Computed values

hcp Ru(0001) / Si-terminated fluorite NiSi2(111) junction, stacking from bottom to top, 13:7 coincidence cell, strain ≤ 1.7%, close-packed rows rotated by 5° from one crystal to the next | LAK + Landauer transport (remark: the same calculation in r2SCAN missed its lab check on sharp joins of pure metals; an idealized interface) | ASR (area-specific resistance) 3.02 fΩ m² | average electron reflection coefficient, incident from the bottom Ru 85.6 % | average reflection probability of electrons arriving from the overlying NiSi2 59.4 % | area-normalized Landauer conductance 0.2402 ×10¹⁵ S/m²
the hcp Ru(0001) / 4 atomic planes of rock-salt TiC(001) / hcp Ru(0001) junction, listed from the bottom up, matched at 15:10:15 surface cells, strained by up to 1.8%, each crystal's close-packed rows turned from the last one's by 4° then 4° | LAK + Landauer transport (remark: the same calculation in r2SCAN missed its lab check on sharp joins of pure metals; an idealized interface) | ASR (area-specific resistance) 2.67 fΩ m² | mean electron reflection probability 81.9 % | area-normalized Landauer conductance 0.3064 ×10¹⁵ S/m²
Σ55 (9-52)[11-2] symmetric tilt grain boundary in fcc Ir | LAK + Landauer transport (remark: the same calculation in r2SCAN missed its lab check) | ASR (area-specific resistance) 0.653 fΩ m² | mean electron reflection probability 56.6 % | area-normalized Landauer conductance 0.8667 ×10¹⁵ S/m²
W/H/W sandwich with bcc (110) leads and an H coverage of 12.3 atoms/nm², sequence from the lowest layer up, close-packed atomic rows parallel to each other | LAK + Landauer transport (remark: the same calculation in r2SCAN missed its lab check on sharp joins of pure metals; an idealized interface; a lower structure may exist) | ASR (area-specific resistance) 0.487 fΩ m² | mean electron reflection probability 25.3 % | area-normalized Landauer conductance 0.5200 ×10¹⁵ S/m²
the (30-37)[1-210] symmetric tilt grain boundary in hcp Ru | PBEsol + Landauer transport (remark: the same calculation in r2SCAN missed its lab check) | ASR (area-specific resistance) 0.586 fΩ m² | mean electron reflection probability 50.5 % | area-normalized Landauer conductance 0.8618 ×10¹⁵ S/m²
bcc-Mo(110)/Ta2ON/bcc-Mo(110) with a roughly 10 Å melt-quenched Ta2ON layer, average of 3 small cells, bottom to top, close-packed directions parallel | r2SCAN + Landauer transport (remark: this method missed its lab check on sharp joins of pure metals; a learned potential made the glass; the film is partly ordered) | ASR (area-specific resistance) 6.76 fΩ m²
the Σ33 (441)[1-10] symmetric tilt grain boundary in fcc Au | PBEsol with spin–orbit coupling + Landauer transport (remark: the same calculation in r2SCAN missed its lab check) | ASR (area-specific resistance) 0.212 fΩ m² | mean electron reflection probability 15.9 % | area-normalized Landauer conductance 0.7485 ×10¹⁵ S/m²
the fcc Cu(111) / Al2Mo-terminated R-3c Al5Mo(0001) junction, listed from the bottom up, matched at 4:1 surface cells, strained by up to 1.6%, each crystal's close-packed rows turned from the last one's by 28° | LAK + Landauer transport (remark: the same calculation in r2SCAN missed its lab check on sharp joins of pure metals; an idealized interface; may not be converged) | ASR (area-specific resistance) 7.54 fΩ m² | average electron reflection coefficient, incident from the bottom Cu 90.4 % | average reflection probability of electrons arriving from the overlying Al5Mo 71.6 % | area-normalized Landauer conductance 0.1073 ×10¹⁵ S/m²
twin boundary on the (11-24) plane of WC-type TaN | LAK + Landauer transport (remark: the same calculation in r2SCAN missed its lab check on pure metals' clean boundaries; sensitive to the cell, as the crystal has few channels) | ASR (area-specific resistance) 1310 fΩ m² | mean electron reflection probability 96.4 % | area-normalized Landauer conductance 0.0007354 ×10¹⁵ S/m²
Σ33 (714)[11-2] symmetric tilt grain boundary in CsCl-type NiAl | r2SCAN + Landauer transport (remark: this method missed its lab check on pure metals' clean boundaries) | ASR (area-specific resistance) 0.679 fΩ m² | mean electron reflection probability 41.0 % | area-normalized Landauer conductance 0.6042 ×10¹⁵ S/m²
a fault with a vector of about [0.66 -0.34 0.19], which began as the Al-rich antiphase boundary on (1 1 1) with displacement vector 1/2[1 -1 1] in CsCl-type RhAl | r2SCAN + Landauer transport (remark: this method missed its lab check on pure metals' clean boundaries; it slid to another displacement vector as it relaxed; may not be converged) | ASR (area-specific resistance) 2.40 fΩ m² | mean electron reflection probability 50.2 % | area-normalized Landauer conductance 0.2096 ×10¹⁵ S/m²
fcc Cu/ThSi2-type LaSi2 interface with (111)/(100) orientation, stacking from bottom to top, 22:2 coincidence cell, strain ≤ 2.5%, close-packed rows rotated by 12° from one crystal to the next | PBEsol + Landauer transport (remark: the same calculation in r2SCAN missed its lab check on sharp joins of pure metals; an idealized interface) | ASR (area-specific resistance) 1.42 fΩ m² | average electron reflection coefficient, incident from the bottom Cu 68.4 % | average reflection probability of electrons arriving from the overlying LaSi2 31.5 % | area-normalized Landauer conductance 0.3526 ×10¹⁵ S/m²
sigma-3 asymmetric tilt grain boundary (77-5)/(-1 -1 11) with tilt axis [1-10] in fcc Cu | LAK + Landauer transport (remark: the same calculation in r2SCAN missed its lab check; may depend on the cell's size) | ASR (area-specific resistance) 0.123 fΩ m² | average reflection probability R for electrons incident from the (77-5) grain 12.3 % | average reflection probability R for electrons incident from the (-1 -1 11) grain 11.9 % | area-normalized Landauer conductance 0.9813 ×10¹⁵ S/m²
fcc Cu(111) / bcc Mo(110) junction, stacking from bottom to top, 10:8 coincidence cell, strain ≤ 0.9%, close-packed rows rotated by 6° from one crystal to the next | PBEsol + Landauer transport (remark: the same calculation in r2SCAN missed its lab check; an idealized interface) | ASR (area-specific resistance) 1.39 fΩ m² | average electron reflection coefficient, incident from the bottom Cu 60.0 % | mean reflection coefficient for electrons arriving from the top Mo layer 63.2 % | area-normalized Landauer conductance 0.4431 ×10¹⁵ S/m²
Σ41 (910)[001] symmetric tilt grain boundary in fcc Rh | r2SCAN + Landauer transport (remark: this method missed its lab check) | ASR (area-specific resistance) 0.201 fΩ m² | mean electron reflection probability 32.4 % | area-normalized Landauer conductance 1.610 ×10¹⁵ S/m²
fcc rhodium(111) electrodes sandwiching roughly 20 Å of melt-quenched TaN, most stable of 3 small realizations, stack listed from the bottom, parallel close-packed rows, two leads twin-related | r2SCAN + Landauer transport (remark: this method missed its lab check on sharp joins of pure metals; a learned potential made the glass; it has moments that may be an artifact) | ASR (area-specific resistance) 8.52 fΩ m² | mean electron reflection probability 95.0 % | area-normalized Landauer conductance 0.1115 ×10¹⁵ S/m²
Σ33 (118)[1-10] symmetric tilt grain boundary in bcc Ta | LAK + Landauer transport (remark: the same calculation in r2SCAN missed its lab check) | ASR (area-specific resistance) 0.660 fΩ m² | mean electron reflection probability 52.7 % | area-normalized Landauer conductance 0.7992 ×10¹⁵ S/m²
the CsCl-type NiAl(110) / CsCl-type RuAl(110) junction, listed from the bottom up, strained by up to 2.1%, close-packed rows parallel | PBEsol + Landauer transport (remark: the same calculation in r2SCAN missed its lab check on sharp joins of pure metals; an idealized interface) | ASR (area-specific resistance) 1.34 fΩ m² | average interface reflection coefficient for electrons coming from the NiAl below 55.2 % | average reflection probability of electrons arriving from the overlying RuAl 66.6 % | area-normalized Landauer conductance 0.4542 ×10¹⁵ S/m²
fcc Ir(111)–fcc Ir(111) contact with a bcc W(110) interlayer 2 monolayers thick, layers given from bottom to top, coincidence supercell of 15:14:15 surface cells, strain ≤ 1.8%, close-packed directions rotated by 11° then 11° from one crystal to the next, leads in twin orientation | PBEsol with spin–orbit coupling + Landauer transport (remark: the same calculation in r2SCAN missed its lab check on sharp joins of pure metals; an idealized interface) | ASR (area-specific resistance) 1.52 fΩ m² | mean electron reflection probability 73.2 % | area-normalized Landauer conductance 0.4809 ×10¹⁵ S/m²
the Σ5 (310)[001] symmetric tilt grain boundary in L12 Al3Sc | r2SCAN + Landauer transport (remark: this method missed its lab check on pure metals' clean boundaries) | ASR (area-specific resistance) 1.79 fΩ m² | mean electron reflection probability 50.9 % | area-normalized Landauer conductance 0.2841 ×10¹⁵ S/m²
asymmetric grain boundary in MnP-type NiSi with boundary planes (1 0 1) and (-5 -3 1) and a misorientation angle of 111° | r2SCAN + Landauer transport (remark: this method missed its lab check on pure metals' clean boundaries; may not be converged) | ASR (area-specific resistance) 1.72 fΩ m² | average reflection probability R for electrons incident from the (1 0 1) grain 51.3 % | average reflection probability R for electrons incident from the (-5 -3 1) grain 50.7 % | area-normalized Landauer conductance 0.2971 ×10¹⁵ S/m²
the fcc Al(111) / 7 atomic planes of Ta-terminated rock-salt TaN(111) / fcc Al(111) junction, listed from the bottom up, matched at 16:13:16 surface cells, strained by up to 0.5%, each crystal's close-packed rows turned from the last one's by 14° then 14°, the two leads aligned | r2SCAN + Landauer transport (remark: this method missed its lab check on sharp joins of pure metals; an idealized interface; a lower structure may exist) | ASR (area-specific resistance) 3.02 fΩ m² | mean electron reflection probability 81.0 % | area-normalized Landauer conductance 0.2680 ×10¹⁵ S/m²
the Σ29 (423)[11-2] symmetric tilt grain boundary in fluorite NiSi2 | LAK + Landauer transport (remark: the same calculation in r2SCAN missed its lab check on pure metals' clean boundaries) | ASR (area-specific resistance) 3.60 fΩ m² | mean electron reflection probability 66.1 % | area-normalized Landauer conductance 0.1835 ×10¹⁵ S/m²
Σ13 (510)[001] symmetric tilt grain boundary in bcc Mo | PBEsol + Landauer transport (remark: the same calculation in r2SCAN missed its lab check) | ASR (area-specific resistance) 0.560 fΩ m² | mean electron reflection probability 41.6 % | area-normalized Landauer conductance 0.7425 ×10¹⁵ S/m²
N-terminated rock-salt TiN(111) barrier layer of 11 atomic planes between bcc Mo(110) leads, bottom-to-top order, commensurate at 10:9:10 surface unit cells, ≤0.9% strain, close-packed directions aligned | r2SCAN + Landauer transport (remark: this method missed its lab check on sharp joins of pure metals; an idealized interface) | ASR (area-specific resistance) 2.21 fΩ m² | mean electron reflection probability 71.6 % | area-normalized Landauer conductance 0.3244 ×10¹⁵ S/m²
C2/m-CuAl(010)/F (7.4 nm⁻²)/C2/m-CuAl(010) stack, sequence from the lowest layer up, close-packed atomic rows parallel to each other | PBEsol + Landauer transport (remark: the same calculation in r2SCAN missed its lab check on sharp joins of pure metals; an idealized interface; a lower structure may exist) | ASR (area-specific resistance) 1.11 fΩ m² | mean electron reflection probability 41.6 % | area-normalized Landauer conductance 0.3736 ×10¹⁵ S/m²
the CsCl-type NiAl(110) / about 10 Å of melt-quenched Ta2N / CsCl-type NiAl(110) junction, mean of 3 small samples, listed from the bottom up, close-packed rows parallel | r2SCAN + Landauer transport (remark: this method missed its lab check on sharp joins of pure metals; a learned potential made the glass; the film is partly ordered) | ASR (area-specific resistance) 3.32 fΩ m²
the Al-rich antiphase boundary on (1 1 1) with displacement vector 1/2[1 0 0] in fluorite PtAl2 | PBEsol with spin–orbit coupling + Landauer transport (remark: the same calculation in r2SCAN missed its lab check on pure metals' clean boundaries) | ASR (area-specific resistance) 0.706 fΩ m² | mean electron reflection probability 38.6 % | area-normalized Landauer conductance 0.5471 ×10¹⁵ S/m²
CsCl-type RuAl(110) / one sheet of h-BN / CsCl-type RuAl(110) junction, stack given bottom to top, 5:12:5 coincidence cells, strain up to 1.4%, sequential in-plane rotations 5° then 5° of the close-packed rows relative to the layer below, sheet referenced to its zigzag rows | r2SCAN + Landauer transport (remark: this method missed its lab check on sharp joins of pure metals; an idealized interface; a layer is distorted or partly rebuilt) | ASR (area-specific resistance) 6.59 fΩ m² | mean electron reflection probability 90.0 % | area-normalized Landauer conductance 0.1365 ×10¹⁵ S/m²
TiSi2 (C54) (122) twin boundary, a < b < c setting | PBEsol + Landauer transport (remark: the same calculation in r2SCAN missed its lab check on pure metals' clean boundaries) | ASR (area-specific resistance) 1.66 fΩ m² | mean electron reflection probability 51.1 % | area-normalized Landauer conductance 0.3075 ×10¹⁵ S/m²
the (3 3 10)[1-10] symmetric tilt grain boundary in C11b WSi2 | LAK + Landauer transport (remark: the same calculation in r2SCAN missed its lab check on pure metals' clean boundaries; sensitive to the cell, as the crystal has few channels) | ASR (area-specific resistance) 9.88 fΩ m² | mean electron reflection probability 59.1 % | area-normalized Landauer conductance 0.05977 ×10¹⁵ S/m²
the fcc Cu(111) / Zr-terminated CrB-type ZrSi(010) junction, listed from the bottom up, matched at 15:6 surface cells, strained by up to 1.5%, close-packed rows parallel | LAK + Landauer transport (remark: the same calculation in r2SCAN missed its lab check on sharp joins of pure metals; an idealized interface) | ASR (area-specific resistance) 3.99 fΩ m² | average electron reflection coefficient, incident from the bottom Cu 85.2 % | average reflection probability of electrons arriving from the overlying ZrSi 45.9 % | area-normalized Landauer conductance 0.1643 ×10¹⁵ S/m²